Calculations on Ca5Ge2Bi in I4/mcm, tetragonal with r2SCAN yield an energy above hull (E_hull) of 0.0 meV/atom, an E_coh of 3.42 eV atom⁻¹ and a formation energy E_f calculated with spin–orbit coupling (SOC) of -0.857 eV atom⁻¹.
Calculations on CaLa2C in P-3m1 with r2SCAN yield a plasma frequency ωp of 2.60 eV, an RMS Fermi velocity of 3.47 ×10⁵ m/s, a ρ0 × λ of 26.0 ×10⁻¹⁶ Ω m², a lowest Drude plasma frequency of 2.25 eV, a highest plasma frequency ωp in any direction of 2.76 eV and a ρ × λ (best axis) of 23.4 ×10⁻¹⁶ Ω m².
With HSE06 + SOC, we obtain for SrYAgTe2Se in Cmcm, orthorhombic a S (undoped, 600 K) of 13 uV/K.
With r2SCAN, we obtain for ordered Hf0.5Zr0.5Fe in P4/mmm, tetragonal a bandwidth of the spin-wave dispersion of 387 meV and a highest magnon speed of 74 km/s.
Calculations on an interstitial H atom in MgTi2O2(PO4)2 in P21/c, monoclinic with DD-RSH-CAM yield a (1+/0) defect level below the bottom of the conduction band of 2.62 eV.
With r²SCAN+rVV10, we obtain for ZnInGaSe3S in P1, triclinic a one-dimensional r.m.s. amplitude of vibration of zinc atoms at 0 K of 0.049 Å, a one-dimensional r.m.s. amplitude of vibration of indium atoms at 0 K of 0.041 Å, a one-dimensional r.m.s. amplitude of vibration of gallium atoms at 0 K of 0.045 Å, a one-dimensional r.m.s. amplitude of vibration of selenium atoms at 0 K of 0.044 Å and a one-dimensional r.m.s. amplitude of vibration of sulfur atoms at 0 K of 0.053 Å.
With r²SCAN + SOC, we obtain for Bi4MnS7 in C2/m a mL(Mn) with the spin axis along [0.24 −0.77 1] of 0.005 μB and a mL(Mn) with the spin axis along [0.54 1 0.09] of 0.008 μB.
Calculations on holes in the valence band of ordered Bi2Te1.5Se1.5 in Cm, monoclinic with HSE06 + SOC yield a thermopower at 600 K for a doping level of 1e+21 cm⁻³ of 54 uV/K.
Calculations on Sr5PdAu2 in I4/mcm, tetragonal with r2SCAN yield a ħω of the lowest plasmon of 4.72 eV and a width Δ(ħω) of the transparency band above the plasmon of 0.00 eV.
With r2SCAN, we obtain for Na6OsO6(O2) in P-1 a mean atoms-in-molecules (AIM) charge on Na of 0.88 e, a mean atoms-in-molecules (AIM) charge on Os of 2.92 e and a mean atoms-in-molecules (AIM) charge on O of -1.03 e.
Calculations on PdAuAl in P-62m, hexagonal with r2SCAN yield a size of the Au NMR quadrupolar coupling CQ of 109 MHz and a highest Au NQR frequency of 61.8 MHz.
With r²SCAN + SOC, we obtain for Co5Ni2Pt in Pmmn, orthorhombic a MAE per unit volume of 0.19 MJ/m³, a magnetic anisotropy energy (MAE) of 0.015 meV per magnetic atom, a magnetocrystalline anisotropy field μ₀H_A of 0.33 T, a magnetic hardness parameter √(K/(μ₀M_s²)) of 0.34 and a theoretical limit of the magnetic energy product (BH)_max of 289 kJ/m³.
With r²SCAN + SOC, we obtain for ordered Ni3Ga0.2Al0.8 in P4/mmm, tetragonal a MAE per unit volume of 0.0040 MJ/m³ and a magnetic anisotropy energy (MAE) of 0.0004 meV per magnetic atom.
Calculations on Cs3Cu2I5 in Pnma, orthorhombic (geometry from r2SCAN plus rVV10 nonlocal correlation) with G0W0@r²SCAN, plus r²SCAN's shift by spin-orbit coupling yield a calculated minimum vertical gap between the valence and conduction bands of 4.52 eV. As measured, Cs3Cu2I5 (Pnma) has a band gap of 3.8 eV (single crystal).
With r²SCAN+rVV10 with HSE06 band edges, we obtain for C on O's site in Te2SO7 in Pmn21 (site 4b at 0.24 0.91 0.87) (remark: further charges may be stable) a no. of unpaired electrons for defect charge +4 of 0.00, a no. of unpaired electrons for defect charge +2 of 0.00, a no. of unpaired electrons for defect charge 0 of 0.00, a no. of unpaired electrons for defect charge -1 of 1 and a no. of unpaired electrons for defect charge -2 of 0.00.
With r2SCAN, we obtain for the Mössbauer hyperfine parameters of 197Au in Mg3AuIn in C2/m, monoclinic a quadrupolar splitting for Au of 0.79 mm/s, an EFG Vzz (Au) of 7.37 ×10²¹ V/m² and an electric field gradient asymmetry η at the gold nucleus of 0.23.
Calculations on a S vacancy defect in AlPS4 in P-42c, tetragonal with DD-RSH-CAM yield a (1+/0) defect level above the top of the valence band of 1.19 eV, a (1+/0) defect level below the bottom of the conduction band of 3.56 eV, a (0/2-) defect level above the top of the valence band of 3.38 eV and a (0/2-) defect level below the bottom of the conduction band of 1.36 eV.
With r²SCAN+rVV10, we obtain for the Mössbauer hyperfine parameters of 197Au in BiAuSe in P3m1, trigonal a quadrupolar splitting for Au of -0.23 mm/s, an EFG Vzz (Au) of -2.21 ×10²¹ V/m² and an electric field gradient asymmetry η at the gold nucleus of 0.00.
Calculations on BaYCuTe3 in Cmcm, orthorhombic with r²SCAN + SOC (remark: The undoped crystal's own electrons and holes change the coefficient by 10 μV/K or more up to 10¹⁸ per cm³ at 600 K and up to 10¹⁹ at 900 K, and the second set's often at heavier doping and lower temperature too. Those values hang on the gap, and on giving electrons and holes the same relaxation time. r2SCAN usually makes a gap too narrow. HSE06 gives these bands a gap of 0.90 eV) yield an intrinsic Seebeck coefficient along the b axis at 300 K of -41 uV/K.
With r2SCAN, we obtain for PtAu2Sn2Ge2 in C2/m, monoclinic an EFG Vzz (Pt) of -13.9 ×10²¹ V/m², an electric field gradient asymmetry η at the platinum nucleus of 0.15, an EFG Vzz (Au) of 8.23 ×10²¹ V/m², an electric field gradient asymmetry η at the gold nucleus of 0.13, a size of the Au NMR quadrupolar coupling CQ of 109 MHz and a highest Au NQR frequency of 54.6 MHz.
Calculations on MoCo5 in P-62m, hexagonal with r²SCAN + SOC yield a local orbital moment on Mo for spin quantisation along the c axis of -0.009 μB and a mL(Mo) with spins along the a direction of 0.002 μB.
Calculations on Cu on In's site in amorphous InGaZnO4 (mean over sites) with HSE06 (remark: this method failed its lab check; a learned potential made the glass) yield a (0/1-) defect level above the top of the valence band of 1.12 eV and a (0/1-) defect level below the bottom of the conduction band of 1.57 eV.
Calculations on Zn2FeV3O8 in R-3m with r2SCAN yield a TC of 232 K, a magnetic ordering temperature in the mean-field approximation of 387 K, a bandwidth of the spin-wave dispersion of 124 meV, a spin wave stiffness D of 918 meV Å² and an exchange stiffness parameter of 2.5 pJ/m.
With r²SCAN with HSE06 band edges, we obtain for an O interstitial in ferroelectric LiTaO3 a (4+/3+) defect level above the top of the valence band of 0.35 eV.
With r2SCAN, we obtain for C14 Laves phase TaCo2 a spin wave stiffness D of 365 meV Å² and an exchange stiffness parameter of 12 pJ/m.
Calculations on CaFe2Ga2C in P4/mmm with r²SCAN + SOC yield a Fe orbital moment for magnetization along [110] of 0.045 μB.
With r²SCAN + SOC, we obtain for RhPdPt2 in R-3m, rhombohedral a local orbital moment on Rh for spin quantisation along the c axis of 0.068 μB, a local orbital moment on Pd for spin quantisation along the c axis of 0.036 μB, a local orbital moment on Pt for spin quantisation along the c axis of 0.076 μB, a mL(Rh) with spins along the a direction of 0.033 μB, a mL(Pd) with spins along the a direction of 0.009 μB and a mL(Pt) with spins along the a direction of 0.103 μB.
Calculations on Ca6IrAu in P-31c, trigonal with r2SCAN yield an EFG Vzz (Ir) of 3.03 ×10²¹ V/m² and an electric field gradient asymmetry η at the iridium nucleus of 0.00.
Calculations on ScIrGe in P-62m, hexagonal with r2SCAN yield an EFG Vzz (Ir) of 11.3 ×10²¹ V/m² and an electric field gradient asymmetry η at the iridium nucleus of 0.16.
With r²SCAN + SOC, we obtain for YMn2GeN in Cmcm, orthorhombic a MAE per unit volume of 0.37 MJ/m³ and a magnetic anisotropy energy (MAE) of 0.087 meV per magnetic atom.
Calculations on W on As's site in AuAsO4 in C2/c with r²SCAN with HSE06 band edges yield a (1+/0) defect level above the top of the valence band of 2.35 eV, a (1+/0) defect level below the bottom of the conduction band of 1.36 eV, a (0/1-) defect level above the top of the valence band of 3.20 eV and a (0/1-) defect level below the bottom of the conduction band of 0.52 eV.
Calculations on MnIrSe4 in P2/m, monoclinic with r²SCAN+rVV10 yield a size of the Ir NMR quadrupolar coupling CQ of 186 MHz and a highest Ir NQR frequency of 94.9 MHz.